Computed values

Within RPBE, interstitial H at the Al3Sc(111)/N-terminated wurtzite AlN(000-1) coincidence interface (A = 1.16 nm² per solute, coincidence lattice of 4:13 surface meshes, azimuthal rotation 13.9°, AlN strained by 3.2% and 3.2%) (remark: not checked against measurements; an idealized interface, with no sites tried inside the AlN) is found to have a segregation energy for the energetically preferred site, interstitial solute in bulk Al3Sc as reference (negative = stable segregation) of -0.95 eV.